Calculated properties

Q: What does r2SCAN with semicore states give for a Ga atom (bonded to 4 O at 1.81 to 1.86 Å) (the lower in coupling of 2 such) in amorphous Ga-Zn oxide (Ga:Zn = 5:1) (defect-free, quenched sample 6) (remark: such values missed their lab check; a learned potential made the glass)?
A: The ⁷¹Ga quadrupolar coupling constant C_Q is -15.3 MHz.

Task: estimate the r2SCAN meta-GGA result for a Ga atom (bonded to 4 O; 3.35 Å from the defect) at an O vacancy holding one H (charge -1; as H on metal; the missing O was bonded to 1 In and 2 Ga; nearest metals Ga at 1.4 Å, Ga at 1.6 Å, In at 2.4 Å, Ga at 2.8 Å and Ga at 3.4 Å) in amorphous ternary oxide containing indium and gallium in a mole ratio of 1 to 5 (remark: such values missed their lab check; a learned potential made the glass; metals trap two of the electrons, and in HSE06 such forms are almost never as stable as charge +1).
Answer: ⁷¹Ga quadrupolar coupling constant C_Q -14.3 MHz and asymmetry parameter η of the electric field gradient tensor 0.48

Task: estimate the HSE06 on r2SCAN geometries result for a Ga atom (bonded to 4 O; 3.70 Å from the defect) at an O vacancy holding one H (charge +1; as H on metal; the missing O was bonded to 2 Ga and 1 Zn; nearest metals Ga at 2.1 Å, Zn at 2.4 Å, Ga at 2.5 Å, Ga at 2.6 Å and Zn at 3.2 Å) in amorphous Ga-Zn oxide (Ga:Zn = 2:1) (remark: such values missed their lab check; a learned potential made the glass; the sign means little, as η is near 1).
Answer: ⁷¹Ga quadrupolar coupling constant C_Q 11.8 MHz

Q: What does r2SCAN meta-GGA give for a Ga atom (with a share of the trapped electrons; neighbours O at 1.94, 1.94, 1.96 and 2.10 Å; nearest metal Ga at 2.40 Å; 1.88 Å from the defect) at an O vacancy holding one H (charge -1; as H on metal; the missing O was bonded to 3 Ga; nearest metals Ga at 1.6 Å, Ga at 1.9 Å, Ga at 2.1 Å, Ga at 3.2 Å and Ga at 3.4 Å) in amorphous form of Ga2O3 (remark: such values missed their lab check; a learned potential made the glass; metals trap two of the electrons)?
A: The ⁷¹Ga quadrupolar coupling constant C_Q is 26.0 MHz and the asymmetry parameter η of the electric field gradient tensor is 0.31.

Q: What does LAK on r2SCAN geometries give for a Ga atom (bonded to 4 O; to 5 O without the defect; 3.05 Å from the defect) at interstitial H (charge -1; as a hydroxyl; nearest metals In at 2.5 Å, In at 2.5 Å, In at 2.5 Å, Ga at 2.9 Å and Ga at 3.1 Å) in amorphous ternary oxide containing indium and gallium in a mole ratio of 1 to 2 (remark: such values missed their lab check; a learned potential made the glass; metals trap two of the electrons, and in HSE06 such forms are almost never as stable as charge +1; includes a lasting rearrangement of the glass)?
A: The ⁷¹Ga quadrupolar coupling constant C_Q is 19.5 MHz.

Q: What does LAK on r2SCAN geometries give for a Ga atom (bonded to 5 O and 1 H; to 6 O without the defect; 1.93 Å from the defect) at an O vacancy holding one H (charge -1; as H on metal; the missing O was bonded to 1 In and 3 Ga; nearest metals Ga at 1.8 Å, Ga at 2.0 Å, In at 2.5 Å, Ga at 2.5 Å and Ga at 3.1 Å) in amorphous multicomponent oxide with In, Ga and Zn cations in a mole ratio of 1:4:1 (remark: such values missed their lab check; a learned potential made the glass; metals trap two of the electrons, and in HSE06 such forms are almost never as stable as charge +1)?
A: The ⁷¹Ga quadrupolar coupling constant C_Q is -9.5 MHz.